First-principles data

wurtzite AlN alloyed with Zn and V at 8.33% and 4.17% of the cation sites, respectively (zero pressure, one Al42Zn4V2N48 SQS) was studied in r2SCAN+rVV10, where its volume per cation site equals 21.05 Å³, its c/a ratio equals 1.603 and its mean internal parameter u equals 0.3814.
Within r2SCAN+rVV10, polar orthorhombic (Pca21) Hf0.5Zr0.5O2 with uncompensated vacancies on 3.12% of the O sites ((111) film at -2% biaxial strain, one quasi-random Hf16Zr16O62 cell) is found to have a volume per cation site of 32.56 Å³, a mean polar displacement of the anions from their fluorite sites of 0.320 Å and a mean in-plane stress (positive if tensile) of -8.5 GPa.
zinc blende Al0.67Sc0.33N with Mg on 2.08% of the cation sites and Ti on 2.08% of the cation sites (stress-free, one quasi-random Al30Sc16TiMgN48 cell) was studied in r2SCAN+rVV10, where its volume per cation site equals 23.43 Å³.
Within r2SCAN+rVV10, layered hexagonal (held flat) GaN with Mg on 8.33% of the cation sites and Nb on 4.17% of the cation sites (stress-free, one quasi-random Ga42Mg4Nb2N48 cell) is found to have a volume per cation site of 22.45 Å³ and a c/a ratio of 1.399.
Within r2SCAN+rVV10, silicon-doped HfO2 in the polar Pca2_1 phase, Si on 6.25% of cation sites (zero stress, one Hf30Si2O64 SQS supercell, coherent switching, oxygen moving across the cation planes, Pbcm pathway) is found to have a volume per cation site (at the transition state) of 32.42 Å³ and a theoretical band gap (at the transition state) of 4.67 eV.
Within r2SCAN+rVV10, ZrO2 in the tetragonal P42/nmc structure with Gd replacing 6.25% of the cations, charge-balanced by vacancies on 1.56% of the O sites (film constrained in plane to the (001) net of the polar phase, biaxially strained by +2%, own lowest-energy orientation, alloy modeled by one Zr30Gd2O63 SQS) (remark: the tetragonal cell is distorted, and is tetragonal only on average) is found to have a volume per cation site of 35.55 Å³ and a mean in-plane stress (positive if tensile) of 4.2 GPa.
Within r2SCAN+rVV10, polar orthorhombic (Pca21) ZrO2 with Ti on 6.25% of the cation sites ((001) film at +1% biaxial strain, one quasi-random Zr30Ti2O64 cell) is found to have a volume per cation site of 34.13 Å³, a mean polar displacement of the anions from their fluorite sites of 0.258 Å and a mean in-plane stress (positive if tensile) of 3.7 GPa.
Within r2SCAN+rVV10, polar orthorhombic (Pca21) ZrO2 with Al on 6.25% of the cation sites and compensating vacancies on 1.56% of the O sites (clamped to the polar phase's (111) plane at +1% biaxial strain, in its own lowest orientation, one quasi-random Zr30Al2O63 cell) is found to have a volume per cation site of 33.90 Å³ and a mean in-plane stress (positive if tensile) of 2.4 GPa.